Computed values

crystal & case & theory & remark & O 1s XPS shift due to initial-state effects, measured from the substrate's own peak [eV] \\
\hline
hydroxylated hexagonal La2O3(0001), with 10.0 OH per nm² & surface O atom (bonded to H and 2 La; donating an H bond to O; 0.1 Å above the adsorbate-free surface's top heavy atom) beside the adsorbed product of the step O-Zr(NEtMe)3* + H2O → O-Zr(NEtMe)2(OH)* + HNEtMe (earlier: Zr(NEtMe)4 binds at O-H and loses NEtMe as HNEtMe), coverage 0.83 per nm² & r²SCAN ΔSCF on r²SCAN+rVV10 geometries & its lab check passed, but had no case like this; one of several forms of this termination; the surface is metastable, as it has a lower form; the substrate's O line converged slowly; the product may have lower forms & 0.21 \\